Simulation summary

Ga₂NAs [P3m1, no. 156], +1% equibiaxial strain in (0001) by SCAN => theoretical band gap 0.00 eV
Zn6SSe4Te [P3m1] by r²SCAN0 => theoretical band gap 2.37 eV
Ta₂ZnAl [Amm2, no. 38] by BEEF-vdW => mean atomic volume 16.6 Å³/atom
Nb4GaC2P [P-6m2] by optB88-vdW => near-Fermi-level density of states (DOS, window half-width ≈ 0.2 eV) 0.386 states/eV per atom
Pd₂AgCu₃ [P4/mmm, no. 123] by HISS => mean atomic volume 13.9 Å³/atom
K2NiF4-type Ca₂SiO₄ [I4/mmm, no. 139], under uniaxial strain of +0.8% in the [110] direction by r²SCAN+D4 => min. optical phonon freq. at Γ (imag. as negative) 198.1 cm^-1, mean electronic dielectric constant ε∞ 3.498, n_avg (long-wavelength limit, mean over directions) 1.870; vs expt.: unstrained Ca2SiO4 (β (larnite), P21/c): refractive index = 1.715 (at 589 nm)
Na2Pd3 [C2/m] by DFT-LDA => near-Fermi-level density of states (DOS, window half-width ≈ 0.4 eV) 0.780 states/eV per atom
RbBrF₂ [R3̄m, no. 166], -1.5% equibiaxial strain in (0001) by DFT (PBEsol) => min. optical phonon freq. at Γ (imag. as negative) 69.24 cm^-1, mean electronic dielectric constant ε∞ 2.190, n_avg (long-wavelength limit, mean over directions) 1.480, birefringence (ne − no) 0.202